[HSE06 with r2SCAN's spin-orbit shift] MoS2/GaS heterobilayer: computed lower sheet's gap = 3.30 eV, computed upper sheet's gap = 2.07 eV
[r2SCAN+rVV10] Ag(001)–YF3(001) interface: spacing = 2.28 Å
[r2SCAN+rVV10] fcc Cu(100) deposited on tetragonal ZnGa2S4(100): shortest distance across = 2.28 Å, interface dipole = -1.22 eV
[r2SCAN+rVV10] bcc W(100) deposited on cubic ZrN(100): work of separation = 6.32 J/m², shortest distance across = 2.14 Å, contact potential = 2.03 eV